First-principles data

Crystal & Symmetry & System & Theory & Remark & Result \\
\hline
Ba$_{3}$ScBi$_{3}$ & Cmce & point defect Co$_\text{Sc}$ & the study of a defect (r²SCAN+rVV10, against HSE06's band edges) & - & defect formation energy at mid-gap under the most favorable growth conditions 1.62 eV \\
Eu$_{3}$InO & Pm-3m & - & r²SCAN & - & cell volume per atom 25.6 Å^3/atom \\
FeCo$_{7}$ & Im-3m & - & GGA-PBEsol & the magnetic order is undecided & largest local moment 2.62 μB; J$_{s}$ 2.00 T; magnitude of the spin polarization at the Fermi level 79 % \\
NbPd$_{6}$Ag & P4/mmm & - & r²SCAN & - & total magnetic moment per atom 0.00 μB per atom \\
HgCd$_{16}$Zn$_{7}$Se$_{16}$S$_{8}$ & Pm & - & HSEsol & - & computed band gap in the presence of spin-orbit coupling 1.73 eV; D$_{calc}$ 5.50 g/cc; energy above the convex hull of competing phases 23 meV per atom \\
Ga4Al2O9 & P-3c1 & - & r²SCAN & - & depth of the hole polaron level 2.09 eV; self-trapped hole (STH) binding energy 0.704 eV \\
Y$_{8}$C$_{3}$O & R-3m & - & rev-vdW-DF2 & - & E$_{f}$ -0.80 eV per atom \\
Ti$_{8}$Ga$_{4}$CN$_{3}$ & P-3m1 & - & r²SCAN & - & total magnetic moment per atom 0.00 μB per atom \\